Task: estimate the r2SCAN+rVV10 result for KCmSiS<sub>4</sub> (space group P2<sub>1</sub>).
Answer: sizes of spin moments (with spin-orbit coupling, Cm) 6.55 μB

Q: What does r2SCAN meta-GGA give for ZnAu<sub>4</sub>Ba<sub>2</sub>Ge<sub>3</sub> (space group P-4m2)?
A: The bulk modulus is 73 GPa.

Task: estimate the r2SCAN meta-GGA result for ordered Sr<sub>0.5</sub>Ca<sub>0.5</sub>Ge (space group Pmc2<sub>1</sub>).
Answer: elastic constant (C11) 103 GPa, elastic constant (C12) 22.8 GPa, elastic constant (C13) 26.4 GPa, elastic constant (C22) 78.6 GPa, elastic constant (C23) 27.3 GPa and elastic constant (C33) 85.9 GPa

Q: What does r2SCAN meta-GGA give for BaSr5Ca6 (space group Immm)?
A: The calculated band gap is 0.00 eV.

Task: estimate the r2SCAN+rVV10 result for AgFr<sub>2</sub>PS<sub>4</sub> (space group P-1).
Answer: formation energy -0.89 eV/atom

Task: estimate the r2SCAN+rVV10 result for C<sub>11</sub>H<sub>19</sub>N<sub>4</sub>O<sub>4</sub>P (space group P-1).
Answer: electrons per atom (filled shells, O 2p) 5.0, band centre from the valence band top (filled shells, O 2p) -3.34 eV, electrons per atom (filled shells, N 2p) 3.3 and band centre from the valence band top (filled shells, N 2p) -5.35 eV

Task: estimate the r2SCAN+rVV10 result for rubidium tetrabromoaurate (RbAuBr<sub>4</sub>) (space group P2<sub>1</sub>/c).
Answer: hole mass (along b) 4.1 m_e, hole mass (at 8° from c) 5.0 m_e and hole mass (at 8° from the normal to the bc plane) 5.9 m_e

Task: estimate the r2SCAN meta-GGA result for RuMnCaGe<sub>2</sub> (space group I-4m2) (remark: metallic, and in good metals electrons carry most of the heat).
Answer: bulk over shear modulus 1.78, longitudinal sound speed 5.15 km/s, transverse sound speed 2.92 km/s, mean sound speed 3.24 km/s, Debye temperature 369 K and minimum lattice thermal conductivity 0.89 W/(m K)

Task: estimate the r2SCAN meta-GGA result for Pt<sub>6</sub>CoMo (space group C2/m).
Answer: elastic constant (C11) 386 GPa, elastic constant (C12) 211 GPa, elastic constant (C13) 176 GPa, elastic constant (C22) 363 GPa, elastic constant (C23) 223 GPa and elastic constant (C33) 386 GPa

Q: What does r2SCAN meta-GGA give for Mg<sub>2</sub>Si<sub>2</sub>AsP<sub>3</sub> (space group C2)?
A: The band centre from the valence band top (filled shells, P 3p) is -2.43 eV.

Task: estimate the r2SCAN+rVV10 result for C<sub>18</sub>H<sub>14</sub>N<sub>4</sub>O<sub>2</sub>S (space group P-1).
Answer: mean Bader basin volume (C) 9.9 Å³, mean Bader basin volume (H) 6.2 Å³, mean Bader basin volume (O) 16.3 Å³, mean Bader basin volume (N) 12.4 Å³ and mean Bader basin volume (S) 23.7 Å³

Q: What does r2SCAN meta-GGA give for Hf2CoRh (space group P4/mmm)?
A: The states at the Fermi level is 0.54 per eV per atom.

Task: estimate the r2SCAN meta-GGA result for MoTbO4Cl (space group C2/m).
Answer: electrons per atom (filled shells, Cl 3p) 5.5 and band centre from the valence band top (filled shells, Cl 3p) -1.03 eV

Q: What does HSE06 hybrid DFT give for magnesium chromate (MgCrO<sub>4</sub>) (space group Cmcm)?
A: The calculated band gap is 3.78 eV.

Q: What does r2SCAN meta-GGA give for Ni<sub>2</sub>Y<sub>3</sub>Ge<sub>3</sub> (space group Cmcm)?
A: The mean interband ε2 from 800 to 2500 nm is 26.

Task: estimate the r2SCAN+U result for Bi2Fe2Ga2O9 (space group Pbam).
Answer: electron effective mass 4.80 m_e